First-principles data

MACE-MPA-0 (machine-learned potential) predicts that BaCa3Rh6Cu2 (R3m) (-3.6% uniaxial strain along [0001]) has an energy relative to the unstrained cell of 9.911 meV/atom and a uniaxial stress, positive in tension of -4.761 GPa.